[PBEsol] La2PSb (P4/mmm): C33 = 158.8 GPa, C44 = 23.84 GPa, isotropic Poisson ratio (VRH) = 0.259, polycrystalline longitudinal sound velocity = 4.421 km/s, transverse sound velocity vt of the polycrystalline aggregate = 2.521 km/s, Debye temperature from elastic wave velocities = 267.6 K
[HSE12s] Ni2AuIn (P4/mmm): C33 = 193.1 GPa, C44 = 95.93 GPa, isotropic Poisson ratio (VRH) = 0.318, polycrystalline longitudinal sound velocity = 4.395 km/s, transverse sound velocity vt of the polycrystalline aggregate = 2.270 km/s, Debye temperature from elastic wave velocities = 311.7 K
[PBEsol] MgCdZn2S4 (I-42m): C33 = 92.30 GPa, C44 = 33.13 GPa, highest zone-center phonon frequency of the computed cell = 369.0 1/cm, isotropic Poisson ratio (VRH) = 0.341, polycrystalline longitudinal sound velocity = 5.103 km/s, transverse sound velocity vt of the polycrystalline aggregate = 2.507 km/s
[PBEsol] lithium calcium silver bromide (LiCa2AgBr6) (R3, No. 146): C33 = 40.63 GPa, C44 = 9.95 GPa, isotropic Poisson ratio (VRH) = 0.362, polycrystalline longitudinal sound velocity = 3.167 km/s, transverse sound velocity vt of the polycrystalline aggregate = 1.474 km/s, Debye temperature from elastic wave velocities = 163.2 K
[PBEsol] Zr2Nb2CN (P3m1): C33 = 330.0 GPa, C44 = 37.80 GPa, isotropic Poisson ratio (VRH) = 0.353, polycrystalline longitudinal sound velocity = 6.019 km/s, transverse sound velocity vt of the polycrystalline aggregate = 2.866 km/s, Debye temperature from elastic wave velocities = 390.5 K
[r²SCAN] AlB2-type YB2: C33 = 356.1 GPa, C44 = 166.1 GPa, isotropic Poisson ratio (VRH) = 0.143, polycrystalline longitudinal sound velocity = 8.640 km/s, transverse sound velocity vt of the polycrystalline aggregate = 5.578 km/s, Debye temperature from elastic wave velocities = 792.9 K
[PBEsol] Bi2O2Se (I4/mmm, No. 139), under 2.5 GPa: C33 = 143.2 GPa, C44 = 27.43 GPa, isotropic Poisson ratio (VRH) = 0.317, polycrystalline longitudinal sound velocity = 3.962 km/s, transverse sound velocity vt of the polycrystalline aggregate = 2.050 km/s, Debye temperature from elastic wave velocities = 261.9 K; vs experimental value: Bi2O2Se (I4/mmm) at ambient pressure: Poisson's ratio = 0.36, longitudinal speed of sound = 3541 m/s, transverse speed of sound = 1637 m/s, or 1.637 km/s
[optB88-vdW] PbAs2Te4 (R-3m, No. 166): C33 = 41.96 GPa, C44 = 30.30 GPa, isotropic Poisson ratio (VRH) = 0.240
[PBEsol] zinc aluminum gallium selenide (ZnAlGaSe4) (I-4, No. 82): C33 = 67.41 GPa, C44 = 36.10 GPa, highest zone-center phonon frequency of the computed cell = 366.1 1/cm, mixing enthalpy with respect to I-4 ZnAl2Se4 and I-4 ZnGa2Se4 = 1.644 meV atom⁻¹, isotropic Poisson ratio (VRH) = 0.248, polycrystalline longitudinal sound velocity = 3.993 km/s
[PBEsol] LaSi2TaO8 (I-4m2): C33 = 452.2 GPa, C44 = 59.69 GPa, isotropic Poisson ratio (VRH) = 0.336, polycrystalline longitudinal sound velocity = 6.978 km/s, transverse sound velocity vt of the polycrystalline aggregate = 3.469 km/s, Debye temperature from elastic wave velocities = 509.9 K
[PBEsol] V6CN2 (P-31m, No. 162): C33 = 462.5 GPa, C44 = 146.0 GPa, isotropic Poisson ratio (VRH) = 0.285, polycrystalline longitudinal sound velocity = 8.718 km/s, transverse sound velocity vt of the polycrystalline aggregate = 4.783 km/s, Debye temperature from elastic wave velocities = 729.1 K
[PBEsol] Ti-Re-Pt compound Ti3RePt2 (P4/mmm, No. 123): C33 = 332.1 GPa, C44 = 80.13 GPa, isotropic Poisson ratio (VRH) = 0.358, polycrystalline longitudinal sound velocity = 4.880 km/s, transverse sound velocity vt of the polycrystalline aggregate = 2.296 km/s, Debye temperature from elastic wave velocities = 311.3 K
[PBEsol] Hf2ZnCd (P4/mmm): C33 = 148.3 GPa, C44 = 78.24 GPa, direction-averaged ωp = 4.789 eV, Drude plasma frequency for light polarized in the basal plane = 5.195 eV, c-axis unscreened plasma energy = 3.850 eV, mean ρ0 × λ over crystal directions = 11.28 10⁻¹⁶ Ω m²
[PBEsol] rubidium lithium gallium sulfide (RbLiGa2S4) (I-4, No. 82): C33 = 30.88 GPa, C44 = 14.34 GPa, isotropic Poisson ratio (VRH) = 0.319, polycrystalline longitudinal sound velocity = 3.954 km/s, transverse sound velocity vt of the polycrystalline aggregate = 2.040 km/s, Debye temperature from elastic wave velocities = 238.3 K
[HSE06] Co2CaSiP (I4mm, No. 107): C33 = 199.8 GPa, C44 = 121.9 GPa, isotropic Poisson ratio (VRH) = 0.179, polycrystalline longitudinal sound velocity = 7.428 km/s, transverse sound velocity vt of the polycrystalline aggregate = 4.646 km/s, Debye temperature from elastic wave velocities = 633.0 K
[HSE06] CaAu2Al (P63/mmc): C33 = 57.90 GPa, C44 = 35.04 GPa, isotropic Poisson ratio (VRH) = 0.257, polycrystalline longitudinal sound velocity = 3.431 km/s, transverse sound velocity vt of the polycrystalline aggregate = 1.962 km/s, Debye temperature from elastic wave velocities = 235.2 K
[PBEsol] lead tin telluride (Pb7SnTe8) (P4/mmm, No. 123): C33 = 127.0 GPa, C44 = 15.06 GPa, isotropic Poisson ratio (VRH) = 0.247, polycrystalline longitudinal sound velocity = 3.178 km/s, transverse sound velocity vt of the polycrystalline aggregate = 1.841 km/s, Debye temperature from elastic wave velocities = 189.5 K
[PBEsol] hafnium thorium fluoride (HfThF8) (I-4m2, No. 119): C33 = 43.08 GPa, C44 = 15.64 GPa, isotropic Poisson ratio (VRH) = 0.324, polycrystalline longitudinal sound velocity = 3.752 km/s, transverse sound velocity vt of the polycrystalline aggregate = 1.913 km/s, Debye temperature from elastic wave velocities = 264.8 K
[HISS] niobium gallium antimonide (Nb2GaSb3) (P-4m2, No. 115): C33 = 323.4 GPa, C44 = 87.94 GPa, isotropic Poisson ratio (VRH) = 0.210, polycrystalline longitudinal sound velocity = 5.549 km/s, transverse sound velocity vt of the polycrystalline aggregate = 3.360 km/s, Debye temperature from elastic wave velocities = 408.1 K
[rev-vdW-DF2] Ga2TeSe (R3m, No. 160): C33 = 31.01 GPa, C44 = 9.54 GPa, isotropic Poisson ratio (VRH) = 0.246
[PBEsol] ruthenium nickel germanide (RuNi2Ge4) (R-3m, No. 166): C33 = 270.1 GPa, C44 = 88.01 GPa, isotropic Poisson ratio (VRH) = 0.338, polycrystalline longitudinal sound velocity = 5.184 km/s, transverse sound velocity vt of the polycrystalline aggregate = 2.566 km/s, Debye temperature from elastic wave velocities = 349.4 K
[PBEsol] Ti-Ru-In compound Ti2Ru3In (P4/mmm, No. 123): C33 = 328.9 GPa, C44 = 85.68 GPa, direction-averaged ωp = 4.422 eV, Drude plasma frequency for light polarized in the basal plane = 4.513 eV, c-axis unscreened plasma energy = 4.233 eV, mean ρ0 × λ over crystal directions = 13.64 10⁻¹⁶ Ω m²
[r²SCAN] gallium arsenide (GaAs) (P6_3/mmc, No. 194): C33 = 121.3 GPa, C44 = 35.07 GPa, isotropic Poisson ratio (VRH) = 0.350, polycrystalline longitudinal sound velocity = 4.274 km/s, transverse sound velocity vt of the polycrystalline aggregate = 2.051 km/s, Debye temperature from elastic wave velocities = 256.7 K; vs experimental value: GaAs (F-43m): Poisson's ratio = 0.24, longitudinal speed of sound = 5.15 km/s (acoustic velocity for backward Brillouin scattering), transverse speed of sound = 3.35 km/s (300 K); GaAs (cubic, F-43m): Debye temperature = 344 K
[PBEsol] chromium nickel oxide (CrNiO3) (R-3, No. 148): C33 = 296.4 GPa, C44 = 82.24 GPa, maximum site-projected spin moment = 1.488 μ_B, isotropic Poisson ratio (VRH) = 0.329, polycrystalline longitudinal sound velocity = 7.528 km/s, transverse sound velocity vt of the polycrystalline aggregate = 3.804 km/s
[HSE06] W-Ru-Al compound WRu4Al3 (I4/mmm, No. 139): C33 = 462.3 GPa, C44 = 133.5 GPa, isotropic Poisson ratio (VRH) = 0.265, polycrystalline longitudinal sound velocity = 6.647 km/s, transverse sound velocity vt of the polycrystalline aggregate = 3.758 km/s, Debye temperature from elastic wave velocities = 522.5 K
[PBEsol] BaMg2InGa (I4mm): C33 = 63.08 GPa, C44 = 30.24 GPa, direction-averaged ωp = 4.504 eV, Drude plasma frequency for light polarized in the basal plane = 4.099 eV, c-axis unscreened plasma energy = 5.221 eV, mean ρ0 × λ over crystal directions = 17.32 10⁻¹⁶ Ω m²
[revPBE0] BAl6P6As (R3m, No. 160): C33 = 198.0 GPa, C44 = 46.72 GPa, isotropic Poisson ratio (VRH) = 0.261, theoretical Vickers hardness (Hv, empirical model) = 7.807 GPa, polycrystalline longitudinal sound velocity = 7.849 km/s, transverse sound velocity vt of the polycrystalline aggregate = 4.463 km/s
[PBEsol] ZnCsSbCl6 (P312, No. 149): C33 = 18.02 GPa, C44 = 6.03 GPa, isotropic Poisson ratio (VRH) = 0.356, polycrystalline longitudinal sound velocity = 2.793 km/s, transverse sound velocity vt of the polycrystalline aggregate = 1.322 km/s, Debye temperature from elastic wave velocities = 138.5 K
[rVV10] Hf3WSe5Te3 (P3m1): C33 = 46.19 GPa, C44 = 13.61 GPa, isotropic Poisson ratio (VRH) = 0.235
[rVV10] tin scandium telluride (SnSc4Te7) (P-3m1, No. 164): C33 = 48.46 GPa, C44 = 13.52 GPa, isotropic Poisson ratio (VRH) = 0.267
[PBEsol] niobium tungsten molybdenum silicide (NbWMo2Si8) (P4/mmm, No. 123): C33 = 499.4 GPa, C44 = 204.5 GPa, isotropic Poisson ratio (VRH) = 0.174, polycrystalline longitudinal sound velocity = 7.968 km/s, transverse sound velocity vt of the polycrystalline aggregate = 5.003 km/s, Debye temperature from elastic wave velocities = 687.5 K
[PBEsol] Ca2AgCuP2 (P-6m2): C33 = 87.03 GPa, C44 = 38.55 GPa, isotropic Poisson ratio (VRH) = 0.250, polycrystalline longitudinal sound velocity = 5.427 km/s, transverse sound velocity vt of the polycrystalline aggregate = 3.133 km/s, Debye temperature from elastic wave velocities = 387.4 K